DFT results

HSE06 predicts that rhombohedral Zn₂PBr (space group R3m) has a computed minimum direct band gap of 0.808 eV.

PBEsol predicts that the neutral C vacancy (VC) (site 6 of 6) in trigonal TaSiC₂ (space group P3m1) (periodic cell with 36 atoms) has an average outward displacement of the defect's nearest neighbors of -0.058 Å and a largest displacement of a host atom of 0.401 Å.

r2SCAN gives orthorhombic WNb₃ (space group Pmmm) (-0.8% biaxial epitaxial strain on (100), i.e. {110} referred to the cubic parent cell) a mean density of states in a window of roughly ±0.4 eV centred on EF of 0.985 states/eV per atom.

MACE-MPA-0 (machine-learned potential) gives a neutral Li interstitial in SnSiO4 (space group Cmmm) (24-atom cell, from the pure elements) a defect formation enthalpy ΔHf of -0.2 eV.